{"compound": "tetragonal MgAg₂GeSe₄", "space_group": "I4̄, tetragonal", "method": "r2SCAN+rVV10", "electron density of states mass [m_e]": 0.14, "effective density of conduction states at 300 K [per cm³]": 1.3e+18, "distance to the next conduction band [eV]": 1.58, "hole mass [m_e]": 0.93, "hole density of states mass [m_e]": 1.2, "effective density of valence states at 300 K [per cm³]": 3.3e+19}
{"compound": "tetragonal PtNi₁₂Fe₃", "space_group": "P4/mmm, tetragonal", "method": "r²SCAN", "states at the Fermi level [per eV per atom]": 0.74}
{"compound": "tetragonal CuPd₂Mn", "space_group": "I4/mmm, tetragonal", "method": "r²SCAN", "remark": "metallic, and in good metals electrons carry most of the heat", "bulk over shear modulus": 3.06, "longitudinal sound speed [km/s]": 4.76, "transverse sound speed [km/s]": 2.27, "mean sound speed [km/s]": 2.55, "Debye temperature [K]": 315, "minimum lattice thermal conductivity [W/(m K)]": 0.89}
{"compound": "rhombohedral ZrLi₂Cl₆", "space_group": "R3̄, rhombohedral", "method": "r2SCAN+rVV10 shifted to the HSE06 gap", "refractive index at long wavelengths": 1.85, "electronic permittivity": 3.41, "refractive index at 589 nm": 1.89, "birefringence at long wavelengths": 0.028, "birefringence at 589 nm": 0.030, "Abbe number": 27}